First-principles data

Crystal	Symmetry	Case	lab value	Theory	Remark	ΔEf [eV/atom]
Rb2YScS4	P-3m1	-	-	LDA	doubtful: it includes the strain energy of another functional's geometry	-1.94
hexagonal AuCuSi2Y2	P-6m2, no. 187	-	-	GGA-PBEsol	-	-0.80
tetragonal Hf3Te2	I4/mmm, no. 139	free-standing 2D crystal, 1 layer	-	LDA	doubtful: it includes the strain energy of another functional's geometry	-0.56
monoclinic Li2S2SiTe2Zn	C2, no. 5	-	-	HSE	-	-0.84
monoclinic S10Sn3V2	C2/m, no. 12	free-standing 2D crystal, 1 layer	-	r2SCAN+D3(BJ)	-	-0.68
tetragonal Al2BaPo4	I422, no. 97	-	-	GGA-PBEsol	-	-0.61
orthorhombic AgAsSe	Pnma, no. 62	-	-	GGA-PBEsol	-	-0.02
trigonal Cu2Se2Sr	P-3m1, no. 164	-	-	r²SCAN	-	-0.98
triclinic Cd4Mg2SSe5	P1, no. 1	-	-	r²SCAN	-	-1.00
CsCl-type LuCd	Pm-3m	-	-	r2SCAN+SOC	-	-0.34
Sc4CoSb	C2/c	-	-	r²SCAN	-	-0.53
hexagonal OPb	P63mc, no. 186	-	OPb (β (yellow)): formation enthalpy = -51.94 kcal/mol (298 K)	LDA	doubtful: it includes the strain energy of another functional's geometry	-1.25
monoclinic Ga4In5Zn	C2/m, no. 12	-	-	GGA-PBEsol	-	0.05
hexagonal BrTl	P63/mmc, no. 194	-	BrTl (Pm-3m): formation enthalpy = -0.895 eV/atom (298 K)	WC	doubtful: it includes the strain energy of another functional's geometry	-0.83
YCu2O4	I41/a	-	-	r²SCAN	-	-1.94
cubic CaO8SrY4	F-43m, no. 216	-	-	HSE	-	-3.53
Zn4Ga5Al2	C2/m	-	-	N12	doubtful: it includes the strain energy of another functional's geometry	0.02
In4SSe3	-	free-standing 2D crystal	-	GGA-PBEsol	-	-0.49
Sr4Mg4GaSiSn2	Pm	-	-	PET-OMAD-S (machine-learned potential)	-	-0.48
CuAg3Zn2Sn2S8	P1	-	-	PET-OMat-S (machine-learned potential)	-	-0.37
rhombohedral O2ScY	R-3m, no. 166	-	-	GGA-PBEsol	-	-3.00
trigonal In2MgRh3	P-3m1, no. 164	-	-	r2SCAN+D3(BJ)-ATM	-	-0.62
monoclinic Be2MgS3	Cc, no. 9	-	-	GGA-PBEsol	-	-1.15
monoclinic BrCl5N2Y4	Cm, no. 8	-	-	TPSS	doubtful: it includes the strain energy of another functional's geometry	-2.17